Relaxed structures from a DFT study of Mn substituting for Al at the coincidence interface of NiAl(110) with Si-terminated 3C-SiC(111)

They can include metastable forms and reference structures, such as a clean host or a free molecule. Learned potentials proposed many of the starting structures, and made any amorphous part.

A slab (Al59C56MnNi60Si56, net moment 6.4 μB), relaxed in r2SCAN with the first 48 atoms held:
232
Lattice="0 8.0993 0 -14.3177 0 0 0 0 33.24" pbc="T T F"
Si -14.271 0.016 14.029
Si -2.995 0.574 14.04
Si -0.983 2.911 14
Si -4.018 3.498 13.998
Si -13.252 5.197 14.044
Si -1.98 5.768 14.022
Si -5.034 6.35 14.031
Si -8.126 6.944 14.022
Si -6.059 1.154 14.105
Si -9.154 1.729 14.142
Si -12.248 2.318 14.051
Si -7.07 4.089 14.058
Si -10.185 4.643 14.057
Si -11.228 7.547 14.056
C -2.678 2.324 14.635
C -5.705 2.917 14.592
C -0.622 4.632 14.622
C -3.672 5.217 14.618
C -12.92 6.954 14.571
C -1.64 7.537 14.625
C -4.682 0.003 14.721
C -10.888 1.192 14.744
C -13.958 1.771 14.692
C -8.787 3.513 14.713
C -11.867 4.051 14.686
C -6.752 5.821 14.674
C -9.829 6.373 14.699
C -7.776 0.564 14.789
Al -10.721 2.905 16.445
Ni -0.546 0.825 16.458
Ni -3.714 1.017 16.47
Al -13.605 2.851 16.503
Al -2.242 3.004 16.506
Al -5.167 3.062 16.527
Ni -9.293 4.966 16.465
Al -13.447 6.874 16.506
Al -2.092 6.977 16.52
Al -7.948 3.015 16.563
Ni -12.108 4.766 16.646
Ni -0.666 4.854 16.634
Ni -3.642 5.084 16.633
Ni -6.503 5.178 16.638
Al -10.624 6.894 16.598
Al -7.863 7.052 16.592
Al -5.022 7.127 16.579
Ni -11.882 0.852 16.651
Ni -6.678 0.978 16.685
Ni -9.283 0.918 16.761
Si -3.041 0.544 6.502
Si -6.114 1.131 6.515
Si -9.177 1.706 6.527
Si -12.236 2.282 6.518
Si -0.994 2.859 6.505
Si -4.072 3.437 6.508
Si -7.138 4.016 6.524
Si -10.189 4.599 6.529
Si -13.256 5.172 6.512
Si -2.015 5.748 6.5
Si -5.09 6.333 6.505
Si -8.151 6.918 6.52
Si -11.214 7.49 6.52
Si -14.284 8.065 6.506
C -7.808 0.56 7.126
C -10.873 1.133 7.127
C -13.941 1.711 7.104
C -2.697 2.289 7.098
C -5.767 2.871 7.121
C -8.83 3.446 7.137
C -11.888 4.025 7.122
C -0.642 4.603 7.099
C -3.718 5.184 7.096
C -6.787 5.763 7.113
C -9.846 6.345 7.125
C -12.914 6.919 7.111
C -1.669 7.493 7.096
C -4.743 8.077 7.102
Si -7.803 0.567 9.029
Si -10.869 1.142 9.028
Si -13.94 1.717 9.008
Si -2.695 2.296 9.002
Si -5.763 2.876 9.024
Si -8.824 3.453 9.039
Si -11.887 4.032 9.026
Si -0.64 4.612 9.002
Si -3.713 5.192 9.001
Si -6.781 5.771 9.016
Si -9.844 6.352 9.028
Si -12.912 6.925 9.014
Si -1.666 7.501 9.001
Si -4.737 8.083 9.007
C -12.57 0.569 9.635
C -1.327 1.146 9.613
C -4.396 1.723 9.628
C -13.591 3.458 9.622
C -2.342 4.042 9.605
C -5.413 4.624 9.626
C -8.478 5.201 9.643
C -11.542 5.779 9.639
C -0.294 6.355 9.62
C -3.367 6.934 9.616
C -6.435 7.513 9.634
C -7.459 2.304 9.662
C -10.522 2.88 9.66
C -9.5 8.096 9.651
Si -9.499 0.006 11.548
Si -12.573 0.575 11.53
Si -1.327 1.154 11.507
Si -4.392 1.73 11.529
Si -13.593 3.47 11.516
Si -2.339 4.053 11.497
Si -5.405 4.628 11.521
Si -8.472 5.2 11.537
Si -11.544 5.78 11.538
Si -0.29 6.361 11.52
Si -3.358 6.942 11.515
Si -6.424 7.523 11.53
Si -7.451 2.308 11.568
Si -10.519 2.886 11.562
C -14.276 0.018 12.13
C -3.024 0.584 12.138
C -0.978 2.897 12.112
C -4.032 3.479 12.107
C -13.238 5.202 12.133
C -1.99 5.793 12.117
C -5.059 6.376 12.136
C -8.129 6.953 12.148
C -6.089 1.149 12.181
C -9.153 1.736 12.216
C -12.23 2.316 12.159
C -7.105 4.06 12.155
C -10.169 4.632 12.163
C -11.192 7.531 12.161
Al -2.141 0.928 18.431
Ni -0.651 6.975 18.45
Al -13.554 0.882 18.498
Al -5.043 0.973 18.537
Ni -9.332 2.94 18.549
Ni -0.725 2.916 18.515
Ni -6.505 3.007 18.517
Ni -3.638 2.977 18.472
Al -2.143 4.975 18.547
Ni -12.104 6.945 18.514
Ni -3.558 7.025 18.528
Ni -12.135 2.878 18.555
Al -13.569 4.925 18.567
Al -10.7 4.938 18.575
Al -7.903 4.997 18.584
Al -5.037 5.018 18.581
Ni -9.276 7.006 18.618
Ni -6.455 7.057 18.619
Al -10.704 0.899 18.68
Al -7.895 0.951 18.7
Ni -3.557 0.916 20.497
Ni -0.715 0.934 20.485
Al -2.152 2.941 20.545
Al -2.122 7.006 20.545
Ni -12.185 0.933 20.604
Ni -6.425 0.909 20.631
Al -13.606 2.939 20.57
Al -10.738 2.949 20.613
Al -5.009 2.95 20.565
Al -7.874 2.959 20.613
Ni -12.172 4.966 20.576
Ni -9.305 4.978 20.597
Ni -6.438 4.983 20.594
Ni -3.563 4.973 20.578
Ni -0.712 4.97 20.571
Al -13.594 6.997 20.557
Al -10.742 6.988 20.622
Al -4.986 7.006 20.597
Ni -9.303 0.919 20.703
Al -7.868 6.996 20.654
Al -13.626 0.924 22.588
Al -10.764 0.922 22.642
Al -4.97 0.92 22.597
Al -2.137 0.923 22.558
Ni -12.188 2.949 22.639
Ni -9.324 2.94 22.63
Ni -6.4 2.938 22.609
Ni -3.559 2.953 22.607
Ni -0.719 2.953 22.619
Al -13.603 4.975 22.599
Al -10.746 4.978 22.614
Al -7.867 4.954 22.639
Al -4.994 4.971 22.604
Al -2.137 4.971 22.596
Ni -12.194 7.009 22.631
Ni -3.552 6.989 22.625
Ni -0.717 6.992 22.602
Al -7.851 0.94 22.67
Ni -9.306 7.009 22.664
Ni -6.417 6.994 22.657
Ni -12.194 0.923 24.633
Ni -9.329 0.905 24.648
Ni -6.391 0.905 24.639
Ni -3.552 0.922 24.608
Ni -0.723 0.924 24.602
Al -13.609 2.946 24.647
Al -5.003 2.949 24.636
Al -2.145 2.947 24.636
Ni -12.183 4.966 24.623
Ni -9.325 4.987 24.625
Ni -6.404 4.994 24.628
Ni -3.56 4.975 24.622
Ni -0.715 4.965 24.62
Al -13.613 6.994 24.639
Al -2.132 6.996 24.636
Al -10.732 2.949 24.652
Mn -7.859 2.948 24.668
Al -10.757 6.993 24.658
Al -7.864 6.996 24.663
Al -4.979 6.998 24.655
Ni -12.173 2.942 26.562
Ni -9.333 2.942 26.583
Ni -6.39 2.947 26.583
Ni -3.573 2.949 26.554
Ni -0.72 2.947 26.558
Ni -12.194 6.995 26.565
Ni -9.313 6.998 26.564
Ni -6.419 6.999 26.566
Ni -3.545 6.995 26.565
Ni -0.713 6.993 26.559
Al -13.616 0.925 26.748
Al -7.862 0.923 26.715
Al -2.136 0.926 26.744
Al -13.604 4.966 26.745
Al -7.868 4.97 26.712
Al -2.137 4.967 26.744
Al -10.753 0.916 26.76
Al -4.979 0.916 26.757
Al -10.747 4.976 26.753
Al -4.99 4.978 26.755

A slab (Al59C56MnNi60Si56, net moment 6.6 μB), relaxed in r2SCAN with the first 48 atoms held:
232
Lattice="0 8.0993 0 -14.3177 0 0 0 0 33.24" pbc="T T F"
Si -14.271 0.016 14.029
Si -2.995 0.574 14.04
Si -0.983 2.911 14
Si -4.018 3.498 13.998
Si -13.252 5.197 14.044
Si -1.98 5.768 14.022
Si -5.034 6.35 14.031
Si -8.126 6.944 14.022
Si -6.059 1.154 14.105
Si -9.154 1.729 14.142
Si -12.248 2.318 14.051
Si -7.07 4.089 14.058
Si -10.185 4.643 14.057
Si -11.228 7.547 14.056
C -2.678 2.324 14.635
C -5.705 2.917 14.592
C -0.622 4.632 14.622
C -3.672 5.217 14.618
C -12.92 6.954 14.571
C -1.64 7.537 14.625
C -4.682 0.003 14.721
C -10.888 1.192 14.744
C -13.958 1.771 14.692
C -8.787 3.513 14.713
C -11.867 4.051 14.686
C -6.752 5.821 14.674
C -9.829 6.373 14.699
C -7.776 0.564 14.789
Al -10.721 2.905 16.445
Ni -0.546 0.825 16.458
Ni -3.714 1.017 16.47
Al -13.605 2.851 16.503
Al -2.242 3.004 16.506
Al -5.167 3.062 16.527
Ni -9.293 4.966 16.465
Al -13.447 6.874 16.506
Al -2.092 6.977 16.52
Al -7.948 3.015 16.563
Ni -12.108 4.766 16.646
Ni -0.666 4.854 16.634
Ni -3.642 5.084 16.633
Ni -6.503 5.178 16.638
Al -10.624 6.894 16.598
Al -7.863 7.052 16.592
Al -5.022 7.127 16.579
Ni -11.882 0.852 16.651
Ni -6.678 0.978 16.685
Ni -9.283 0.918 16.761
Si -3.042 0.544 6.502
Si -6.114 1.131 6.514
Si -9.178 1.706 6.527
Si -12.237 2.282 6.518
Si -0.994 2.859 6.505
Si -4.072 3.437 6.508
Si -7.138 4.016 6.524
Si -10.189 4.599 6.529
Si -13.256 5.172 6.512
Si -2.015 5.748 6.5
Si -5.09 6.333 6.505
Si -8.151 6.918 6.52
Si -11.214 7.49 6.52
Si -14.284 8.065 6.506
C -7.808 0.56 7.126
C -10.873 1.133 7.127
C -13.941 1.711 7.104
C -2.697 2.289 7.098
C -5.767 2.871 7.121
C -8.83 3.446 7.137
C -11.888 4.025 7.122
C -0.642 4.603 7.099
C -3.718 5.184 7.096
C -6.787 5.762 7.113
C -9.846 6.344 7.125
C -12.914 6.918 7.111
C -1.67 7.493 7.096
C -4.743 8.077 7.102
Si -7.803 0.567 9.029
Si -10.869 1.142 9.028
Si -13.94 1.717 9.008
Si -2.695 2.296 9.002
Si -5.763 2.876 9.024
Si -8.824 3.453 9.039
Si -11.887 4.032 9.025
Si -0.64 4.612 9.001
Si -3.713 5.192 9.001
Si -6.781 5.771 9.016
Si -9.844 6.352 9.028
Si -12.912 6.925 9.014
Si -1.666 7.501 9.001
Si -4.737 8.083 9.007
C -12.57 0.569 9.635
C -1.327 1.146 9.613
C -4.396 1.723 9.628
C -13.591 3.458 9.622
C -2.342 4.042 9.605
C -5.413 4.623 9.626
C -8.478 5.201 9.643
C -11.542 5.778 9.639
C -0.294 6.355 9.62
C -3.368 6.934 9.616
C -6.435 7.513 9.634
C -7.46 2.304 9.662
C -10.523 2.88 9.66
C -9.501 8.096 9.651
Si -9.499 0.006 11.548
Si -12.574 0.575 11.53
Si -1.327 1.154 11.507
Si -4.392 1.73 11.529
Si -13.593 3.47 11.516
Si -2.34 4.053 11.497
Si -5.405 4.628 11.521
Si -8.472 5.2 11.537
Si -11.544 5.78 11.538
Si -0.29 6.361 11.52
Si -3.358 6.942 11.515
Si -6.424 7.523 11.53
Si -7.451 2.308 11.568
Si -10.519 2.886 11.562
C -14.276 0.018 12.13
C -3.024 0.584 12.138
C -0.978 2.897 12.112
C -4.033 3.479 12.107
C -13.238 5.202 12.133
C -1.99 5.793 12.117
C -5.059 6.376 12.136
C -8.129 6.952 12.148
C -6.089 1.149 12.181
C -9.153 1.736 12.216
C -12.23 2.316 12.159
C -7.105 4.06 12.155
C -10.169 4.632 12.163
C -11.192 7.531 12.16
Al -2.14 0.928 18.437
Al -13.558 0.882 18.502
Al -5.038 0.973 18.538
Ni -0.727 2.916 18.515
Ni -6.503 3.006 18.52
Ni -3.636 2.977 18.472
Al -2.143 4.975 18.548
Ni -12.107 6.944 18.514
Ni -3.556 7.025 18.529
Ni -0.652 6.975 18.45
Ni -12.139 2.878 18.555
Ni -9.332 2.939 18.551
Al -13.571 4.925 18.568
Al -10.702 4.937 18.572
Al -7.902 4.996 18.58
Al -5.034 5.018 18.58
Ni -9.277 7.007 18.614
Ni -6.452 7.057 18.615
Al -10.707 0.899 18.679
Al -7.893 0.951 18.698
Ni -3.558 0.917 20.509
Ni -0.718 0.935 20.498
Al -2.154 2.941 20.549
Ni -12.187 0.934 20.606
Ni -6.418 0.91 20.624
Al -13.609 2.938 20.572
Al -10.738 2.949 20.613
Al -5.008 2.949 20.571
Al -7.873 2.959 20.611
Ni -12.172 4.964 20.576
Ni -9.307 4.978 20.585
Ni -6.434 4.983 20.586
Ni -3.562 4.972 20.579
Ni -0.715 4.97 20.573
Al -13.598 6.998 20.561
Al -10.744 6.988 20.619
Al -7.867 6.996 20.644
Al -4.983 7.007 20.599
Al -2.122 7.006 20.551
Ni -9.307 0.92 20.696
Al -13.628 0.923 22.595
Al -10.761 0.925 22.643
Al -7.848 0.923 22.648
Al -4.972 0.924 22.604
Al -2.139 0.923 22.572
Ni -12.185 2.949 22.635
Ni -9.305 2.936 22.641
Ni -6.421 2.938 22.624
Ni -3.555 2.954 22.62
Ni -0.724 2.953 22.629
Al -13.6 4.976 22.594
Al -10.74 4.974 22.61
Al -7.87 4.969 22.613
Al -5 4.968 22.599
Al -2.138 4.972 22.602
Ni -12.187 7.01 22.629
Ni -3.553 6.99 22.636
Ni -0.723 6.992 22.617
Ni -9.308 7.009 22.658
Ni -6.418 6.994 22.652
Ni -12.193 0.925 24.635
Ni -9.305 0.921 24.638
Ni -6.412 0.92 24.638
Ni -3.553 0.923 24.626
Ni -0.727 0.925 24.624
Al -13.601 2.946 24.634
Al -10.738 2.948 24.648
Al -7.865 2.948 24.643
Al -5.004 2.949 24.628
Ni -12.172 4.967 24.618
Ni -9.305 4.974 24.615
Ni -6.433 4.979 24.618
Ni -3.577 4.975 24.608
Ni -0.702 4.967 24.608
Al -13.6 6.996 24.63
Al -10.745 6.996 24.65
Al -4.998 6.999 24.642
Al -2.144 2.95 24.668
Al -7.868 6.998 24.657
Al -2.136 6.995 24.67
Ni -6.438 2.948 26.55
Ni -3.626 2.984 26.547
Ni -12.166 2.944 26.556
Ni -9.3 2.943 26.553
Ni -0.663 2.982 26.552
Ni -12.169 6.998 26.556
Ni -9.308 7.001 26.56
Ni -6.435 7.001 26.56
Ni -3.616 6.962 26.555
Ni -0.659 6.962 26.552
Al -10.74 0.924 26.745
Al -7.865 0.924 26.743
Al -10.731 4.971 26.742
Al -7.874 4.973 26.741
Al -2.141 4.972 26.732
Al -13.617 0.923 26.757
Al -4.985 0.924 26.755
Mn -2.141 0.924 26.828
Al -13.577 4.971 26.752
Al -5.025 4.973 26.751

A slab (Al59C56MnNi60Si56, net moment 4.9 μB), relaxed in r2SCAN with the first 48 atoms held:
232
Lattice="0 8.0993 0 -14.3177 0 0 0 0 33.24" pbc="T T F"
Si -14.271 0.016 14.029
Si -2.995 0.574 14.04
Si -0.983 2.911 14
Si -4.018 3.498 13.998
Si -13.252 5.197 14.044
Si -1.98 5.768 14.022
Si -5.034 6.35 14.031
Si -8.126 6.944 14.022
Si -6.059 1.154 14.105
Si -9.154 1.729 14.142
Si -12.248 2.318 14.051
Si -7.07 4.089 14.058
Si -10.185 4.643 14.057
Si -11.228 7.547 14.056
C -2.678 2.324 14.635
C -5.705 2.917 14.592
C -0.622 4.632 14.622
C -3.672 5.217 14.618
C -12.92 6.954 14.571
C -1.64 7.537 14.625
C -4.682 0.003 14.721
C -10.888 1.192 14.744
C -13.958 1.771 14.692
C -8.787 3.513 14.713
C -11.867 4.051 14.686
C -6.752 5.821 14.674
C -9.829 6.373 14.699
C -7.776 0.564 14.789
Al -10.721 2.905 16.445
Ni -0.546 0.825 16.458
Ni -3.714 1.017 16.47
Al -13.605 2.851 16.503
Al -2.242 3.004 16.506
Al -5.167 3.062 16.527
Ni -9.293 4.966 16.465
Al -13.447 6.874 16.506
Al -2.092 6.977 16.52
Al -7.948 3.015 16.563
Ni -12.108 4.766 16.646
Ni -0.666 4.854 16.634
Ni -3.642 5.084 16.633
Ni -6.503 5.178 16.638
Al -10.624 6.894 16.598
Al -7.863 7.052 16.592
Al -5.022 7.127 16.579
Ni -11.882 0.852 16.651
Ni -6.678 0.978 16.685
Ni -9.283 0.918 16.761
Mn -1.657 7.527 4.696
Si -3.025 0.513 6.472
Si -6.106 1.128 6.515
Si -9.178 1.706 6.526
Si -12.24 2.282 6.528
Si -1.002 2.841 6.491
Si -4.068 3.437 6.525
Si -7.138 4.016 6.521
Si -10.19 4.6 6.525
Si -13.261 5.179 6.507
Si -2.006 5.798 6.499
Si -5.088 6.337 6.497
Si -8.151 6.919 6.518
Si -11.223 7.489 6.522
Si -14.309 8.047 6.47
C -7.805 0.561 7.121
C -10.874 1.133 7.125
C -13.941 1.701 7.09
C -2.705 2.276 7.085
C -5.766 2.872 7.119
C -8.832 3.446 7.134
C -11.892 4.028 7.114
C -0.653 4.601 7.071
C -3.708 5.189 7.078
C -6.786 5.762 7.107
C -9.848 6.346 7.12
C -12.92 6.918 7.111
C -4.739 8.074 7.101
C -1.666 7.502 7.215
Si -7.801 0.566 9.026
Si -10.871 1.141 9.028
Si -13.941 1.712 8.999
Si -2.697 2.291 8.996
Si -5.762 2.876 9.024
Si -8.825 3.454 9.037
Si -11.889 4.034 9.022
Si -0.642 4.613 8.99
Si -3.707 5.196 8.997
Si -6.78 5.772 9.012
Si -9.846 6.352 9.025
Si -12.916 6.924 9.012
Si -1.664 7.505 9.047
Si -4.734 8.08 9.005
C -12.571 0.568 9.633
C -1.325 1.156 9.63
C -4.396 1.722 9.627
C -13.593 3.457 9.612
C -2.342 4.04 9.596
C -5.41 4.625 9.62
C -8.478 5.202 9.64
C -11.542 5.779 9.638
C -0.29 6.348 9.636
C -3.373 6.932 9.635
C -6.435 7.513 9.632
C -9.5 8.097 9.648
C -7.46 2.304 9.66
C -10.524 2.881 9.657
Si -9.499 0.006 11.546
Si -12.575 0.574 11.528
Si -1.326 1.16 11.514
Si -4.391 1.729 11.528
Si -13.593 3.471 11.512
Si -2.339 4.054 11.494
Si -5.404 4.629 11.519
Si -8.472 5.2 11.535
Si -11.543 5.78 11.536
Si -0.286 6.357 11.526
Si -3.363 6.94 11.522
Si -6.425 7.522 11.529
Si -7.451 2.308 11.567
Si -10.52 2.886 11.56
C -14.276 0.017 12.133
C -3.024 0.584 12.141
C -0.978 2.901 12.115
C -4.032 3.479 12.105
C -13.235 5.2 12.136
C -1.99 5.792 12.119
C -5.062 6.376 12.14
C -8.13 6.953 12.148
C -6.09 1.149 12.18
C -9.153 1.736 12.215
C -12.231 2.316 12.157
C -7.105 4.06 12.153
C -10.169 4.632 12.162
C -11.192 7.531 12.16
Al -2.14 0.927 18.44
Ni -0.652 6.976 18.449
Al -13.559 0.882 18.505
Al -5.037 0.973 18.54
Ni -0.728 2.915 18.514
Ni -6.502 3.007 18.518
Ni -3.635 2.975 18.471
Al -2.143 4.975 18.547
Ni -12.107 6.942 18.512
Ni -3.556 7.027 18.528
Ni -12.139 2.878 18.554
Ni -9.332 2.937 18.553
Al -13.573 4.925 18.567
Al -10.702 4.937 18.571
Al -7.902 4.996 18.579
Al -5.033 5.017 18.58
Ni -9.277 7.007 18.616
Ni -6.451 7.057 18.615
Al -10.71 0.899 18.679
Al -7.891 0.951 18.699
Ni -3.559 0.916 20.52
Ni -0.718 0.935 20.508
Al -2.154 2.939 20.547
Al -2.122 7.007 20.55
Ni -12.19 0.934 20.611
Ni -6.415 0.909 20.629
Al -13.61 2.938 20.572
Al -10.739 2.949 20.612
Al -5.007 2.949 20.57
Al -7.871 2.958 20.61
Ni -12.173 4.964 20.573
Ni -9.307 4.977 20.586
Ni -6.434 4.983 20.583
Ni -3.559 4.972 20.579
Ni -0.718 4.969 20.573
Al -13.599 6.997 20.56
Al -10.746 6.988 20.618
Al -7.866 6.996 20.643
Al -4.982 7.006 20.598
Ni -9.307 0.92 20.692
Al -13.639 0.923 22.609
Al -10.76 0.924 22.637
Al -7.85 0.923 22.642
Al -4.961 0.923 22.618
Al -2.139 0.923 22.591
Ni -12.189 2.948 22.633
Ni -9.306 2.937 22.639
Ni -6.416 2.935 22.622
Ni -3.551 2.95 22.617
Ni -0.728 2.949 22.625
Al -13.603 4.976 22.589
Al -10.744 4.974 22.608
Al -7.866 4.968 22.612
Al -4.998 4.968 22.595
Al -2.138 4.972 22.599
Ni -12.192 7.011 22.626
Ni -6.415 6.995 22.65
Ni -3.548 6.994 22.633
Ni -0.727 6.996 22.615
Ni -9.308 7.008 22.655
Ni -12.184 0.925 24.62
Ni -9.305 0.921 24.632
Ni -6.421 0.919 24.623
Al -13.603 2.946 24.629
Al -10.74 2.95 24.644
Al -5.003 2.948 24.623
Al -7.863 2.95 24.638
Ni -12.183 4.966 24.614
Ni -9.305 4.973 24.611
Ni -6.422 4.979 24.614
Ni -3.569 4.975 24.594
Ni -0.711 4.967 24.594
Al -13.602 6.996 24.626
Al -10.747 6.993 24.645
Al -4.996 6.999 24.636
Ni -3.541 0.923 24.664
Ni -0.738 0.924 24.661
Al -2.144 2.936 24.68
Al -7.867 6.995 24.652
Al -2.136 7.008 24.683
Ni -9.299 2.945 26.548
Ni -6.442 2.949 26.549
Ni -3.66 2.983 26.535
Ni -0.629 2.977 26.54
Ni -3.652 6.966 26.544
Ni -0.624 6.962 26.539
Ni -12.164 2.943 26.553
Ni -12.165 6.996 26.555
Ni -9.309 6.999 26.554
Ni -6.439 7.001 26.558
Al -13.594 0.92 26.726
Al -10.738 0.923 26.739
Al -7.868 0.924 26.737
Al -5.008 0.925 26.724
Al -13.591 4.97 26.747
Al -10.735 4.97 26.735
Al -7.87 4.973 26.734
Al -5.012 4.974 26.746
Al -2.141 4.971 26.7

A slab (Al59C56MnNi60Si56, net moment 18 μB), relaxed in r2SCAN with the first 48 atoms held:
232
Lattice="0 8.0993 0 -14.3177 0 0 0 0 33.24" pbc="T T F"
Si -14.271 0.016 14.029
Si -2.995 0.574 14.04
Si -0.983 2.911 14
Si -4.018 3.498 13.998
Si -13.252 5.197 14.044
Si -1.98 5.768 14.022
Si -5.034 6.35 14.031
Si -8.126 6.944 14.022
Si -6.059 1.154 14.105
Si -9.154 1.729 14.142
Si -12.248 2.318 14.051
Si -7.07 4.089 14.058
Si -10.185 4.643 14.057
Si -11.228 7.547 14.056
C -2.678 2.324 14.635
C -5.705 2.917 14.592
C -0.622 4.632 14.622
C -3.672 5.217 14.618
C -12.92 6.954 14.571
C -1.64 7.537 14.625
C -4.682 0.003 14.721
C -10.888 1.192 14.744
C -13.958 1.771 14.692
C -8.787 3.513 14.713
C -11.867 4.051 14.686
C -6.752 5.821 14.674
C -9.829 6.373 14.699
C -7.776 0.564 14.789
Al -10.721 2.905 16.445
Ni -0.546 0.825 16.458
Ni -3.714 1.017 16.47
Al -13.605 2.851 16.503
Al -2.242 3.004 16.506
Al -5.167 3.062 16.527
Ni -9.293 4.966 16.465
Al -13.447 6.874 16.506
Al -2.092 6.977 16.52
Al -7.948 3.015 16.563
Ni -12.108 4.766 16.646
Ni -0.666 4.854 16.634
Ni -3.642 5.084 16.633
Ni -6.503 5.178 16.638
Al -10.624 6.894 16.598
Al -7.863 7.052 16.592
Al -5.022 7.127 16.579
Ni -11.882 0.852 16.651
Ni -6.678 0.978 16.685
Ni -9.283 0.918 16.761
Si -3.042 0.544 6.5
Si -6.113 1.128 6.512
Si -9.175 1.708 6.521
Si -12.237 2.284 6.515
Si -0.993 2.858 6.503
Si -4.07 3.438 6.506
Si -7.135 4.019 6.519
Si -10.193 4.599 6.524
Si -13.256 5.174 6.51
Si -2.016 5.751 6.498
Si -5.09 6.333 6.503
Si -8.154 6.916 6.517
Si -11.215 7.493 6.516
Si -14.284 8.065 6.504
C -7.809 0.558 7.125
C -10.872 1.135 7.125
C -13.941 1.709 7.106
C -2.697 2.289 7.098
C -5.767 2.869 7.119
C -8.83 3.448 7.134
C -11.891 4.025 7.123
C -0.644 4.603 7.098
C -3.719 5.183 7.097
C -6.787 5.764 7.114
C -9.85 6.344 7.125
C -12.915 6.918 7.112
C -1.67 7.495 7.097
C -4.742 8.076 7.104
Si -7.803 0.566 9.028
Si -10.869 1.142 9.027
Si -13.94 1.716 9.009
Si -2.695 2.296 9.003
Si -5.763 2.875 9.024
Si -8.824 3.454 9.037
Si -11.888 4.032 9.027
Si -0.64 4.611 9.002
Si -3.714 5.191 9.002
Si -6.781 5.771 9.017
Si -9.845 6.351 9.027
Si -12.912 6.924 9.015
Si -1.666 7.501 9.002
Si -4.737 8.082 9.008
C -12.569 0.569 9.634
C -1.327 1.146 9.613
C -4.396 1.723 9.628
C -13.592 3.458 9.622
C -2.342 4.041 9.605
C -5.414 4.623 9.625
C -8.479 5.201 9.642
C -11.542 5.778 9.64
C -0.294 6.355 9.619
C -3.367 6.933 9.616
C -6.436 7.513 9.634
C -9.501 8.096 9.649
C -7.46 2.304 9.659
C -10.522 2.881 9.658
Si -9.499 0.006 11.547
Si -12.573 0.575 11.53
Si -1.327 1.154 11.507
Si -4.392 1.73 11.529
Si -13.593 3.47 11.517
Si -2.339 4.053 11.498
Si -5.405 4.628 11.521
Si -8.472 5.2 11.536
Si -11.544 5.78 11.538
Si -0.29 6.361 11.52
Si -3.358 6.941 11.515
Si -6.425 7.523 11.53
Si -7.451 2.308 11.567
Si -10.519 2.886 11.561
C -14.276 0.018 12.129
C -3.024 0.584 12.137
C -0.978 2.897 12.111
C -4.032 3.479 12.106
C -13.238 5.202 12.132
C -1.989 5.793 12.116
C -5.059 6.376 12.135
C -8.129 6.953 12.147
C -6.089 1.149 12.18
C -9.153 1.736 12.214
C -12.23 2.316 12.158
C -7.105 4.06 12.154
C -10.169 4.632 12.162
C -11.192 7.531 12.16
Al -2.141 0.928 18.431
Ni -0.651 6.975 18.45
Al -13.554 0.882 18.498
Al -5.043 0.972 18.537
Ni -9.331 2.939 18.549
Ni -0.726 2.916 18.514
Ni -6.505 3.006 18.517
Ni -3.638 2.977 18.472
Al -2.143 4.974 18.546
Ni -12.104 6.945 18.514
Ni -3.558 7.024 18.528
Ni -12.135 2.877 18.554
Al -13.569 4.924 18.566
Al -10.7 4.938 18.574
Al -7.903 4.996 18.584
Al -5.038 5.018 18.581
Ni -9.276 7.006 18.617
Ni -6.455 7.057 18.618
Al -10.704 0.899 18.68
Al -7.895 0.951 18.7
Ni -3.557 0.915 20.497
Ni -0.715 0.933 20.485
Al -2.152 2.94 20.544
Al -2.122 7.005 20.545
Ni -12.185 0.932 20.603
Ni -6.425 0.908 20.631
Al -13.606 2.938 20.569
Al -10.738 2.948 20.612
Al -5.009 2.949 20.565
Al -7.874 2.958 20.613
Ni -12.172 4.965 20.576
Ni -9.305 4.977 20.597
Ni -6.438 4.982 20.594
Ni -3.563 4.972 20.577
Ni -0.712 4.969 20.571
Al -13.594 6.996 20.556
Al -10.742 6.987 20.622
Al -4.986 7.005 20.597
Ni -9.303 0.918 20.703
Al -7.868 6.995 20.654
Al -13.626 0.923 22.587
Al -10.764 0.921 22.642
Al -4.97 0.919 22.597
Al -2.137 0.922 22.557
Ni -12.188 2.948 22.638
Ni -9.324 2.938 22.63
Ni -6.4 2.937 22.609
Ni -3.559 2.952 22.607
Ni -0.719 2.952 22.618
Al -13.603 4.974 22.599
Al -10.746 4.977 22.614
Al -7.867 4.952 22.639
Al -4.994 4.97 22.604
Al -2.137 4.97 22.595
Ni -12.195 7.008 22.631
Ni -3.552 6.988 22.625
Ni -0.717 6.99 22.602
Al -7.851 0.939 22.67
Ni -9.306 7.008 22.664
Ni -6.417 6.993 22.657
Ni -12.194 0.922 24.632
Ni -9.329 0.904 24.647
Ni -6.391 0.903 24.639
Ni -3.551 0.921 24.607
Ni -0.723 0.922 24.602
Al -13.609 2.945 24.646
Al -5.003 2.948 24.636
Al -2.144 2.946 24.635
Ni -12.183 4.964 24.623
Ni -9.325 4.986 24.625
Ni -6.403 4.993 24.628
Ni -3.56 4.974 24.622
Ni -0.715 4.964 24.62
Al -13.613 6.993 24.639
Al -2.132 6.995 24.635
Al -10.732 2.948 24.651
Mn -7.859 2.947 24.668
Al -10.757 6.992 24.657
Al -7.864 6.995 24.663
Al -4.978 6.997 24.654
Ni -12.173 2.941 26.561
Ni -9.334 2.941 26.583
Ni -6.389 2.946 26.583
Ni -3.573 2.948 26.553
Ni -0.72 2.946 26.557
Ni -12.194 6.994 26.564
Ni -9.314 6.997 26.563
Ni -6.418 6.998 26.566
Ni -3.545 6.994 26.564
Ni -0.713 6.993 26.559
Al -13.616 0.924 26.748
Al -7.862 0.922 26.715
Al -2.136 0.925 26.743
Al -13.605 4.965 26.744
Al -7.868 4.969 26.711
Al -2.137 4.966 26.744
Al -10.753 0.915 26.759
Al -4.979 0.915 26.756
Al -10.747 4.975 26.753
Al -4.989 4.977 26.755
